{"formula": "cubic silicon", "sg": "Fd3̄m, No. 227", "case": "interstitial V at the 30° Shockley partial, Burgers vector 1/6⟨112⟩, line along ⟨110⟩, glide plane (111), core structure: glide set, with its core atoms paired along the line, one defect per 15.4 Å of line", "xc": "HSE06 on r²SCAN geometries", "remark": "not checked against measurements", "ground-state charge of the core-segregated defect with EF at the middle of the band gap [e]": 1, "equilibrium charge state q in the bulk for EF = E_VBM + Eg/2 [e]": 1, "ε(+2/+1) − E_VBM,bulk at the core [eV]": 0.34, "ε(+1/0) − E_VBM,bulk at the core [eV]": 0.99, "(+2/+1) transition level above the bulk valence band maximum for the defect in bulk material [eV]": 0.44, "(+1/0) transition level above the bulk valence band maximum for the defect in bulk material [eV]": 1.00}
{"formula": "hexagonal silicon carbide", "sg": "P6₃mc, No. 186", "case": "Be on Si's site at the Si core of the basal 30° Shockley partial, 4H polytype, Burgers vector 1/3⟨1-100⟩, line along ⟨11-20⟩, glide plane (0001), core structure: glide set, with its core atoms paired along the line, one defect per 12.3 Å of line", "xc": "HSE06 on r²SCAN geometries", "remark": "not checked against measurements", "ground-state charge of the core-segregated defect with EF at the middle of the band gap [e]": 0.00, "equilibrium charge state q in the bulk for EF = E_VBM + Eg/2 [e]": -2, "ε(0/-1) − E_VBM,bulk at the core [eV]": 2.38, "ε(-1/-2) − E_VBM,bulk at the core [eV]": 2.61, "(0/-1) transition level above the bulk valence band maximum for the defect in bulk material [eV]": 0.26, "(-1/-2) transition level above the bulk valence band maximum for the defect in bulk material [eV]": 1.12}